Computed values

Task: estimate the optB88-vdW//r2SCAN+rVV10 result for the reaction Ru(PhEt)(Et-chd) → Ru(PhEt)* + Et-chd (Ru(PhEt)(Et-chd) = (1-ethyl-1,4-cyclohexadiene)(ethylbenzene)ruthenium) on Si(100)-(2×1):H with one H per dimer atom (1.18 nm² cell) (remark: r2SCAN+rVV10 missed its lab check on barriers; a lower path may exist; from a constrained structure, not a true saddle).
Answer: activation energy from the adsorbed state 0.37 eV and energy of the transition state with respect to the separated reactants -0.49 eV

Task: estimate the HSE06-D3(BJ)//r2SCAN+rVV10 result for the reaction F* + H* → HF(g) (recombinative desorption) at the two atoms of one dimer (Ge-F and Ge-H) on Si(001)-(2×1) with no spectator adsorbates around the reaction site (2.36 nm² cell) (remark: r2SCAN+rVV10 missed its lab check on barriers).
Answer: activation energy barrier (Ea) 1.76 eV and Ea,rev (from adsorbed products) 0.55 eV

Task: estimate the ωB97M-V//r2SCAN+rVV10 result for the reaction O-H* + MoO2Br2 → O-MoO2Br* + HBr on β-Si3N4(0001) with surface group densities of 6.0 nm⁻² (OH) and 6.0 nm⁻² (NH) (1.50 nm² cell) (remark: r2SCAN+rVV10 missed its lab check on barriers; the slab has a lower form).
Answer: activation energy from the adsorbed state 0.99 eV and energy of the transition state with respect to the separated reactants 0.21 eV

Q: What does ωB97M-V//r2SCAN+rVV10 give for the reaction O-H* + Ru(EtCp)(NC4H4) → O-Ru(EtCp)* + pyrrole (Ru(EtCp)(NC4H4) = (ethylcyclopentadienyl)(pyrrolyl)ruthenium) on non-crystalline Al2O3 with 7.2 surface OH groups per square nanometer (1.11 nm² cell) (remark: r2SCAN+rVV10 missed its lab check on barriers; a lower path may exist; one patch of a glass that a learned potential made; the slab has a lower form)?
A: The activation energy from the adsorbed state is 2.05 eV and the energy of the transition state with respect to the separated reactants is -0.04 eV.

Task: estimate the HSE06-D3(BJ)//r2SCAN+rVV10 with a CCSD(T) cluster correction result for the etch step (*C)3SiH + CH3(g) → (*C)3Si• + CH4(g) (CH3• taking H) on (0001) face of 4H-SiC with one hydrogen atom bonded to every surface silicon atom (0.98 nm² cell) (remark: this method missed its lab check on barriers; on the hexagonally stacked one of this polytype's two terraces; semilocal DFT tends to lower or remove radicals' barriers).
Answer: activation barrier relative to the adsorbed reactants 0.31 eV, energy of the transition state with respect to the infinitely separated reactants 0.21 eV, Ea,rev (from adsorbed products) 0.94 eV and overall energy barrier (largest increase from any state to a subsequent one, including desorption) 0.31 eV

Q: What does optB88-vdW//r2SCAN+rVV10 give for the reaction O-H* + SiH3(NSi2H6) → O-SiH3* + disilazane on methylated a-SiO2 representing SiOCH, with surface densities of 2.8 nm⁻² for Si-CH3 and 1.4 nm⁻² for OH (1.45 nm² cell) (remark: r2SCAN+rVV10 missed its lab check on barriers; one patch of a glass that a learned potential made; the slab may have a lower form)?
A: The activation energy from the adsorbed state is 0.99 eV and the energy of the transition state with respect to the separated reactants is 0.21 eV.

Task: estimate the RPBE//r2SCAN+rVV10 result for the etch step (*Ge)(*GeH)2GeH + HF(g) → (*Ge)(*GeH)GeHF + *GeH2 (HF breaking the Ge-Ge chain bond) on H-covered Ge(110) with one adatom bound to each topmost Ge (1.36 nm² cell) (remark: r2SCAN+rVV10 missed its lab check on barriers).
Answer: activation barrier relative to the adsorbed reactants 2.04 eV, energy of the transition state with respect to the infinitely separated reactants 2.03 eV and reverse barrier 1.02 eV

Task: estimate the HSE06-D3(BJ)//r2SCAN+rVV10 result for the reaction O-H* + ZrCl4 → O-ZrCl3* + HCl (first ligand exchange) on non-crystalline HfO2 with 6.7 surface OH per nm² (1.19 nm² cell) (remark: r2SCAN+rVV10 missed its lab check on barriers; one patch of a glass that a learned potential made; the saddle may be that of another motion).
Answer: activation barrier relative to the adsorbed state 1.26 eV, ETS − E(separated reactants) -1.68 eV, Ea,rev (from adsorbed products) 0.01 eV and overall energy barrier including desorption (largest rise from any state to a later one) 1.29 eV

Task: estimate the optB88-vdW//r2SCAN+rVV10 result for the reaction Si(OH)(OtBu)3 → Si(OH)(OtBu)2* + OtBu* (Si(OH)(OtBu)3 = tris(tert-butoxy)(hydroxy)silane) on bare W(110) (1.13 nm² cell) (remark: r2SCAN+rVV10 missed its lab check on barriers; crowded by its periodic images; the adsorbed molecule has a nearly broken bond).
Answer: activation energy from the adsorbed state 0.06 eV